Compound	Symmetry	Case	Theory	Remark	Formation energy [eV]
Ba2Au5As3	P-4m2, No. 115	V_Au⁰ defect (site 4 of 4), 30-atom supercell, referenced to the pure elements	PET-OMAD-S (machine-learned potential)	-	0.51
NbSi	P213, No. 198	V_Si⁰ defect, 32-site supercell, μ_Si at the Si-rich limit	DFT-LDA	doubtful: it includes the strain energy of another functional's geometry	3.43
CdZn5S6	R3, No. 146	S_i⁰ defect, 24-atom supercell, referenced to the pure elements	DFT (PBEsol)	-	1.66
LaYGa2	P4/mmm, No. 123	V_La⁰ defect, 32-atom supercell, referenced to the pure elements	PET-OMat-S (machine-learned potential)	-	1.75
Mg14CrGa	P-6m2, No. 187	Ga_i⁰ defect, 32-atom supercell, referenced to the pure elements	DFT (PBEsol)	-	1.11
Cr2MoVO6	R3, No. 146	v_Cr⁰ defect (site 1 of 2), 40-atom supercell, referenced to the pure elements	DFT (r2SCAN)	doubtful: it includes the strain energy of another functional's geometry	1.71
In7GaSe6S2	P1	neutral Ga interstitial, 32-atom cell, from the pure elements	rVV10	doubtful	1.07
Mg4AlSn	P4/mmm	neutral Al vacancy, 24-atom cell, from the pure elements	DFT (PBEsol)	-	0.61
Zr3Ta5C8	Cm, No. 8	V_Ta⁰ defect (site 2 of 5), 48-atom supercell, referenced to the pure elements	hybrid DFT (HSE06)	doubtful: it includes the strain energy of another functional's geometry	6.41
HgZn4S5	I-4	neutral H interstitial, 30-atom cell, from the pure elements	r²SCAN+D4	-	1.91
SrCo2N2	I4/mcm, No. 140	B_i⁰ defect, 30-atom supercell, referenced to the pure elements	hybrid DFT (HSE06)	doubtful: it includes the strain energy of another functional's geometry	0.88
Ti5NbCN5	P3m1, No. 156	C_i⁰ defect, 48-atom supercell, referenced to the pure elements	hybrid DFT (HSE06)	doubtful: it includes the strain energy of another functional's geometry	7.06
YSc4Ir5	P4/mmm, No. 123	V_Sc⁰ defect (14-fold site), 40-atom supercell, referenced to the pure elements	DFT (PBEsol)	doubtful	4.08
SrRu2GeAs	I4mm, No. 107	V_Sr⁰ defect, 25-atom supercell, referenced to the pure elements	hybrid DFT (HSE06)	doubtful: it includes the strain energy of another functional's geometry	3.96
ScGa2AlN4	P-4m2, No. 115	Sc_Al⁰ defect, 32-atom supercell, referenced to the pure elements	AM05	doubtful: it includes the strain energy of another functional's geometry	-0.23
SrAg6Zn6	C2/m	neutral Zn-on-Ag antisite (site 2 of 3), 26-atom cell, from the pure elements	DFT (PBEsol)	-	-0.01
HfRh6Si4	P-6m2, No. 187	Rh_Si⁰ defect (9-fold site), 33-atom supercell, referenced to the pure elements	optB86b-vdW	doubtful: it includes the strain energy of another functional's geometry	5.52
ZrPt6Zn5	C2/m, No. 12	V_Zn⁰ defect (site 3 of 3), 36-atom supercell, referenced to the pure elements	DFT (r2SCAN)	doubtful	1.52
MgLaCuGa	F-43m	neutral La-on-Mg antisite, 32-atom cell, from the pure elements	DFT-LDA	doubtful: it includes the strain energy of another functional's geometry	0.56
AuCu14Zn	Amm2, No. 38	V_Cu⁰ defect (site 1 of 7), 48-atom supercell, referenced to the pure elements	DFT (r2SCAN)	-	1.22
BiSb5Se2Te7	P3m1, No. 156	V_Sb⁰ defect (site 5 of 5), 45-atom supercell, referenced to the pure elements	r²SCAN+D3(BJ)	-	1.54
HfRhGe	P31m, No. 157	V_Ge⁰ defect (next to 3 Hf and 6 Rh), 27-atom supercell, referenced to the pure elements	DFT (r2SCAN)	-	1.65
Hf4NO	P-1, No. 2	V_N⁰ defect, 36-atom supercell, referenced to the pure elements	hybrid DFT (HSE06)	doubtful: it includes the strain energy of another functional's geometry	3.43
Y4PtSe2S	P2/m, No. 10	V_Pt⁰ defect, 32-atom supercell, referenced to the pure elements	vdW-DF2	doubtful: it includes the strain energy of another functional's geometry	2.95